{"compound": "LaMnGaO5", "space_group": "Pbam", "method": "r2SCAN+U", "stiffness matrix element C11 [GPa]": 240, "stiffness matrix element C12 [GPa]": 124, "stiffness matrix element C13 [GPa]": 124, "stiffness matrix element C22 [GPa]": 358, "stiffness matrix element C23 [GPa]": 110, "stiffness matrix element C33 [GPa]": 315}
{"compound": "SrAl2Sb2O7", "space_group": "R32", "method": "r²SCAN", "stiffness matrix element C11 [GPa]": 130, "stiffness matrix element C12 [GPa]": 63.3, "stiffness matrix element C13 [GPa]": 27.7, "stiffness matrix element C33 [GPa]": 101, "stiffness matrix element C44 [GPa]": 17.5, "stiffness matrix element C14 [GPa]": 2.5}
{"compound": "Ag₄Sn", "space_group": "No. 87", "method": "r²SCAN", "stiffness matrix element C11 [GPa]": 117, "stiffness matrix element C12 [GPa]": 78.9, "stiffness matrix element C13 [GPa]": 81.7, "stiffness matrix element C33 [GPa]": 112, "stiffness matrix element C44 [GPa]": 34.7, "stiffness matrix element C66 [GPa]": 29.5}
{"compound": "SrY₂In₂", "space_group": "No. 127", "method": "r²SCAN", "stiffness matrix element C11 [GPa]": 85.9, "stiffness matrix element C12 [GPa]": 23.4, "stiffness matrix element C13 [GPa]": 36.4, "stiffness matrix element C33 [GPa]": 59.1, "stiffness matrix element C44 [GPa]": 33.2, "stiffness matrix element C66 [GPa]": 36.9}
{"compound": "TiCoRhAl", "space_group": "F-43m", "method": "r²SCAN", "stiffness matrix element C11 [GPa]": 294, "stiffness matrix element C12 [GPa]": 140, "stiffness matrix element C44 [GPa]": 123}
{"compound": "Sr₃Fe₂HfO₉", "space_group": "No. 164", "method": "r2SCAN+U", "stiffness matrix element C11 [GPa]": 295, "stiffness matrix element C12 [GPa]": 98.1, "stiffness matrix element C13 [GPa]": 96.7, "stiffness matrix element C33 [GPa]": 293, "stiffness matrix element C44 [GPa]": 94.2, "stiffness matrix element C14 [GPa]": 4.5}
{"compound": "Cd2FeGeO4", "space_group": "P1", "method": "r2SCAN+U", "stiffness matrix element C45 [GPa]": 5.9, "stiffness matrix element C46 [GPa]": 1.0, "stiffness matrix element C56 [GPa]": 7.5}
{"compound": "Ca₂Ir₂Al", "space_group": "No. 15", "method": "r²SCAN", "stiffness matrix element C46 [GPa]": 1.5}